Computed values

At the harmonic transition-state theory on rev-vdW-DF2 level, the cleavage of surface-bound acetylacetonate into adsorbed CH₃C(O)CHC(CH₂)O and one hydrogen adatom on the (10-15) face of Ru (acac: acetylacetonate) (remark: this method missed its lab check on barriers) shows a log10 k_fwd (s⁻¹) at 200 °C of 9.1, a log10 k_fwd (s⁻¹) at 300 °C of 9.7, a log10 k_fwd (s⁻¹) at 400 °C of 10.2 and a log10(k_rev/s⁻¹) at 300 °C, per site at unit coverages of 6.3. At the r²SCAN level, O-site vacancy in 1:3 In:Zn amorphous oxide (cation atomic ratio) (N = 153 atoms, sample 6, E_F − E_CBM = 0, with respect to ½O₂) (remark: a learned potential made the glass; not checked against measurements; corrected for the glass's own relaxation) shows a formation energy of the most stable site plus percolation barrier for migration, charge +2 of 2.73 eV. At the rev-vdW-DF2//r2SCAN+rVV10 level, the reaction HexSH → SH* + C6H13* (HexSH = hexanethiol) on clean (100) surface of TiN (1.16 nm² surface unit cell) (remark: r2SCAN+rVV10 missed its lab check on barriers; crowded by its periodic images) shows an activation energy E_a referenced to the adsorbed state of 1.07 eV and a transition-state level, with the zero of energy at the separated reactants of -0.05 eV. At the r²SCAN level, oxygen interstitial defect in a-In-Ga-O, In/Ga = 3/1 (mean over sites, E_F = E_c, versus ½O₂) (remark: a learned potential made the glass; not checked against measurements, and a related check on crystals missed) shows a charged-state formation energy (q = 0) of 0.83 eV and a charged-state formation energy (q = -2) of -0.17 eV. At the HSE06 level, interstitial O in a non-crystalline In-Ga-Zn mixed oxide (In:Ga:Zn = 1:2:1 by moles of metal) (at a site where it rests at charge 0 as a peroxide ion, with O bonded to Ga at 1.97 Å, Zn at 2.06 Å, and O bonded to In at 2.15 Å, In at 2.16 Å, Fermi level at the conduction band minimum, against ½O2) (remark: a learned potential made the glass; not checked against measurements, and a related check on crystals missed; one site in one model) shows a charged-state formation energy (q = 0) of 0.71 eV and a charged-state formation energy (q = -2) of -0.92 eV. According to optB88-vdW//r2SCAN+rVV10, (1,3-cyclohexadiene)(p-cymene)ruthenium adsorbed on a full inhibitor layer of bis(dimethylamino)dimethylsilane (bound by SiMe2(NMe2)2 + H* → SiC4H12N* + C2H7N; 2.1 per nm²) on amorphous SiO₂ with 4.1×10¹⁴ OH/cm² (1.45 nm² surface unit cell) (remark: not checked against measurements; one patch of a glass that a learned potential made; the slab has a lower form) has an adsorption energy for molecular (undissociated) adsorption, negative if favourable of -1.17 eV. According to B3LYP-D4/C-PCM, the first intermediate in the aqueous cleavage of the Si-Si bond of SiF-Si under the dimer of a nine-atom cage cut from Si(100) and capped with H (a cluster model of silicon) by F⁻ (3 further explicit waters, etchant at 1 mol/L, associative path; at this point: adduct) has a d(Si–Si) for the bond to the leaving group of 2.460 Å. At the LAK on r2SCAN geometries level, an O atom (bonded to 3 In and 1 Ga at 1.87 to 2.28 Å) in amorphous In-Ga-Zn oxide (In:Ga:Zn = 4:1:1) (defect-free, quenched sample 2) (remark: such values missed their lab check; a learned potential made the glass) shows a ¹⁷O quadrupole coupling C_Q (eQV_zz/h) of 3.24 MHz. According to r2SCAN+rVV10, lanthanum–titanium co-doped tetragonal Hf₀.₅Zr₀.₅O₂ (P42/nmc), on 6.25% and 3.12% of cation sites respectively, with 1.56% of O sites vacant as compensation (fully relaxed Zr₁₅Hf₁₄La₂TiO₆₃ supercell, one special quasi-random structure) has an effective coordination number of La of 7.7, an average first-shell bond length of La of 2.426 Å, an effective coordination number of Hf of 6.6, an average first-shell bond length of Hf of 2.135 Å, an effective coordination number of Zr of 6.7 and an average first-shell bond length of Zr of 2.154 Å. At the ωB97X-D3(BJ) level, the reactant complex of the gas-phase ligand exchange MoO2Cl2 + Al(N(CH3)2)3 → MoO2(N(CH3)2)Cl + Al(N(CH3)2)2Cl (spin singlet) shows a Mo-Cl bond length (bond that breaks during the reaction) of 2.32 Å, a bond order (Mayer) of the Mo–Cl bond broken on going from reactants to products of 1.01, an Al-N bond length (bond that breaks during the reaction) of 1.98 Å, a bond order (Mayer) of the Al–N bond broken on going from reactants to products of 0.54, a r_Mo–N (bond formed during the reaction) of 2.16 Å and a Mayer bond order (MBO) of the Mo–N bond created during the reaction of 0.65. At the r2SCAN with HSE06 band edges level, zinc in an interstitial position in fluorite calcium difluoride (remark: a lower state may be missing; the host's gap may be too narrow) shows a charge-state transition level (2+/0) referenced to the VBM of 5.96 eV, a charge-state transition level (2+/0) under the CBM of 3.48 eV, a charge-state transition level (0/2−) referenced to the VBM of 8.67 eV and a charge-state transition level (0/2−) under the CBM of 0.78 eV. According to PBEsol (partly with r2SCAN force constants) + T-matrix and Boltzmann transport, interstitial F in MgO (Fm-3m) (charge -1, no free-carrier scattering, 1e20 defects/cm³) (remark: the same calculation in r2SCAN missed its lab check on dopants that give free carriers; the defect's scattering is probably a little low; may not be converged in the phonon mesh) has a lattice thermal conductivity (T = 300 K, boundary mean free path Λ_b = 20 nm) of 15.3 W/m-K, a lattice thermal conductivity (T = 300 K, boundary mean free path Λ_b = 100 nm) of 22.5 W/m-K and a lattice thermal conductivity (T = 300 K, boundary mean free path Λ_b = 1000 nm) of 28.5 W/m-K. At the HSE06 level, a vacancy of Si in zinc-blende SiGe (F-43m) (an ordered alloy, net spin 1 μB at charge +1 and 0 μB at charge 0) (remark: the spin is unsure; a lower electronic state was found; from an extrapolated curve; such values missed their lab check) shows a Franck–Condon relaxation energy in charge state +1 after a vertical transition from charge state 0 of 0.19 eV and a Huang–Rhys factor in charge state +1, starting from the geometry of charge state 0 of 28. At the r²SCAN level, two CsCl-type IrAl(110) crystals separated by 7 atomic planes of rock-salt TiN(111) with N termination (stack listed bottom to top, 6:10:6 surface unit cells, maximum strain 1.3%, twist between close-packed rows of successive crystals 19° then 19°) (remark: an idealized interface) shows an interlayer separation d (lower IrAl/TiN) of 1.77 Å, a closest Al-N approach between the lower IrAl and the TiN of 1.87 Å, a closest Al-Ti approach between the lower IrAl and the TiN of 2.81 Å, a closest Ir-N approach between the lower IrAl and the TiN of 2.06 Å and a closest Ir-Ti approach between the lower IrAl and the TiN of 2.98 Å. At the r2SCAN+rVV10 level, wurtzite Al₀.₆₇Sc₀.₃₃N with 4.17% Zn and 4.17% Hf on the cation sublattice (fully relaxed Al₂₈Sc₁₆Hf₂Zn₂N₄₈ supercell, one special quasi-random structure) shows a basal-plane static dielectric constant at fixed strain of 9.74 and a static k value along c at fixed strain of 13.86. At the PBEsol level, ZB AlN containing 8.33% yttrium (cation basis) (fully relaxed Al₄₄Y₄N₄₈ supercell, one special quasi-random structure) (remark: not checked against measurements) shows an energy referenced to the wurtzite polymorph of 56.8 meV per formula unit. According to r²SCAN, an In atom (bonded to 5 O; to 6 O without the defect; 2.44 Å from the defect) at an O vacancy holding one H (charge +1; as H on metal; the missing O was bonded to 2 In and 1 Ga; nearest metals Ga at 1.9 Å, In at 2.2 Å, In at 2.4 Å, Ga at 3.0 Å and Ga at 3.4 Å) in amorphous indium gallium oxide with an atomic In:Ga ratio of 1:2 (remark: not checked against measurements; a learned potential made the glass; without the cell's charged background, about 0.2 eV higher per unit of positive charge; with the core hole its sign may differ) has an initial-state chemical shift of the In 1s binding energy from its mean in the defect-free film of 0.57 eV and an In 1s binding energy shift in the initial-state approximation, relative to the same atom without the defect of 0.28 eV. At the r2SCAN-D4//PBE0-D3(BJ) level, the gas-phase reaction HfF4(OMe2) → HfF4 + Me2O (remark: not checked against measurements) shows a BDE at 298 K of 83.7 kJ/mol. According to ωB97M-V//r2SCAN+rVV10, the reaction benzaldehyde → benzaldehyde* (bound by its C and its O) on amorphous HfO₂ with 6.7×10¹⁴ OH/cm² (1.19 nm² surface unit cell) (remark: r2SCAN+rVV10 missed its lab check on barriers; one patch of a glass that a learned potential made) has an activation energy E_a referenced to the adsorbed state of 0.66 eV and a transition-state level, with the zero of energy at the separated reactants of -0.82 eV. At the HSE06 level, H interstitial defect in a low-density amorphous InGaZnO₄ network (5.24 g cm⁻³) (N = 168 atoms, sample 6, E_F − E_CBM = 0, with respect to ½H₂) (remark: a learned potential made the glass; not checked against measurements) shows a lowest formation energy over sites at charge -1, considering only hydride configurations at -1 of 0.23 eV. At the CCSD(T)//ωB97X-D3(BJ) level, the gas-phase dissociative electron attachment e⁻ + pyrimidine → C4H3N2 (SMILES [c]1cncnc1) + H⁻ (remark: not checked against measurements) shows a minimum energy thermochemically required for the reaction at 0 K of 4.14 eV. According to LAK on r2SCAN geometries, an O atom (bonded to 2 In and 1 Zn at 1.93 to 2.13 Å) in amorphous indium zinc oxide with an atomic In:Zn ratio of 5:1 (undefected host, quenched structure no. 1) (remark: such values missed their lab check; a learned potential made the glass) has a ¹⁷O quadrupole coupling C_Q (eQV_zz/h) of 4.51 MHz. At the rev-vdW-DF2//r2SCAN+rVV10 level, the etch step *TiBr2 + *Br → TiBr3(g) (the Ti is an adatom, and takes Br from the terrace) on Ti(0001) with 0.8 Br per nm² on its terrace (1.19 nm² cell) (remark: not checked against measurements; its electronic state is in doubt; other bonds change too; r2SCAN+rVV10's magnetism here may be an artefact) shows an E_rxn to the adsorbed product state of 0.21 eV. According to r2SCAN ΔSCF, a Hf atom (bonded to 5 O at 1.99 to 2.13 Å; 2.1 Å from the defect's centre; 3.1 Å into the monoclinic HfO2(010) from the electrode's outer plane) at an O vacancy (1.6 Å into the monoclinic HfO2(010) from the electrode's outer plane) in a stack of monoclinic HfO2(010) between TiN(001) electrodes with 7.5 more O per nm² (remark: atoms' shifts narrowly missed their lab check; one small model of the interface; a lower structure may be missing; a final state screened by an electron from the metal, up to 1 eV under the poorly screened one; the shift's zero is unsure by a few tenths of an eV; the frozen core made Hf's shifts 21% too large in test molecules) has a Hf 4f core-level shift relative to the mean binding energy 3 to 5.5 Å from the metal in defect-free monoclinic HfO₂(010) of 0.06 eV. According to r2SCAN+rVV10, CO₂ on an initially clean (111) surface of CoSi₂, topmost layers Si-Co-Si (molecular adsorption, coverage 0.91 nm⁻²) has a deformation energy of the surface of 0.11 eV, a molecular deformation energy on adsorption of 3.81 eV, an interaction energy between the deformed adsorbate and the deformed surface of -4.88 eV, a nonlocal correlation contribution to the adsorption energy (dispersion) of -0.23 eV, a zero-point energy change upon adsorption (ΔZPE) of 0.01 eV and a highest harmonic ν̃ of the adsorbate of 1332 cm^-1. According to HSE06 on r2SCAN+rVV10 geometries, an unsupported 7-cation-layer (110) slab cleaved from ferroelectric o-ZrO₂ (Pca21) (polar axis ∥ c, adsorbate-free) (remark: this method missed its lab check; the k-mesh can miss a band edge) has an ionization energy from the bulk VBM at the surface with the higher vacuum level of 6.93 eV and a bulk-based ionization potential (IP) of the surface with lower E_vac of 6.78 eV. According to r2SCAN-D4//ωB97X-D3(BJ), the gas-phase dissociative electron attachment e⁻ + AcOnBu → CH3CH2CH2CH2OCO⁻ + CH3 (parent molecule: butyl acetate) (remark: not checked against measurements) has a minimum energy thermochemically required for the reaction at 0 K of 2.51 eV. According to B3LYP-D4/C-PCM, the aqueous oxidation of the Si-Si bond of Si(OH)-Si under the dimer of a nine-atom cage cut from Si(100) and capped with H (a cluster model of silicon) by H2O2 (3 additional explicit water molecules, 1 M etchant, stepwise oxidation) (remark: this method missed its lab check) has a free energy rise between the two structures that determine the ωB97M-V barrier (25 °C) of 91.0 kJ/mol. At the HSE06 level, a Si dangling bond (backed by three Si, a centre of the Pb family) near the interface of Si(001) surface covered with SiO₂ (1.0 Å on the silicon side of interface no. 1) (remark: one site in one model; this method failed its lab check) shows a vertical CTL (0 → -1) referenced to the Si VBM of 1.16 eV, a structural relaxation energy after vertical charging, q = 0 to q = -1 of 0.38 eV, a vertical CTL (-1 → 0) referenced to the Si VBM of 0.27 eV, a structural relaxation energy after vertical charging, q = -1 to q = 0 of 0.50 eV and a ΔQ (0/-1) of 3.0 amu^½ Å. According to HSE06, sodium in an interstitial position in zinc-blende gallium monoarsenide (F-43m, No. 216) (most stable configuration on the diffusion path) (remark: the same calculation in r2SCAN missed its lab check) has a relaxation volume in charge state +1 with the Fermi level at the valence band maximum of 16.2 Å3 and a relaxation volume (charge state +1, electron reservoir at the CBM) of 35.0 Å3. At the r2SCAN+rVV10 level, anatase TiO2 with 1 La for Ti and 1 F for O in 8 formula units (lowest arrangement found, stress-free, space group Cm) (remark: not checked against measurements; functionals give different space groups) shows an average bond length d_av of Ti of 1.938 Å, a smallest nearest-neighbor distance around Ti of 1.832 Å, an effective coordination number of Ti of 5.8, a largest titanium shift from the ideal position of 0.33 Å, an average bond length d_av of La of 2.350 Å and a smallest nearest-neighbor distance around La of 2.247 Å. According to LAK on r2SCAN geometries, an O atom (bonded to 2 In and 1 Ga; 3.25 Å from the defect) at interstitial H (charge -1; as a hydroxyl; nearest metals In at 2.7 Å, In at 2.7 Å, Ga at 2.9 Å, In at 3.0 Å and In at 3.0 Å) in amorphous In-Ga oxide (In:Ga = 1:1) (remark: such values missed their lab check; a learned potential made the glass; metals trap two of the electrons, and in HSE06 such forms are almost never as stable as charge +1) has a ¹⁷O quadrupole coupling C_Q (eQV_zz/h) of 4.87 MHz.